First-principles data

Calculations on the band of the antisymmetric C-H stretch of CH3 bonded to Si (18 modes per cell) on amorphous SiO2 with 2.1 OSiMe3 and 2.1 OH per nm² (1.5 nm² cell) with rev-vdW-DF2 (remark: such values missed their lab check in r2SCAN+rVV10; one small patch, and a learned potential made the glass) yield a mean harmonic wavenumber weighted by IR intensity of 3012 1/cm.
With PBEsol at r2SCAN's lattice, we obtain for Cᵢ–Sn_Si in Si (charge 0, Cs symmetry, local vibrational mode: the 3rd highest of 3, mostly of atoms other than the defect's C) a harmonic wavenumber for a supercell of 64 lattice sites with single-k-point sampling of 527 1/cm.